Calculated properties

Q: What does r2SCAN give for Y2Ru2Si2B (C2/m, no. 12)?
A: The CIELAB lightness L* is 72, the a* coordinate in CIELAB color space is -3, the CIE b* is 0.00 and the C*ab is 3.

Q: What does r2SCAN give for PuNiIr (Imma)?
A: The CIELAB lightness L* is 81, the a* coordinate in CIELAB color space is 2, the CIE b* is 5 and the C*ab is 6.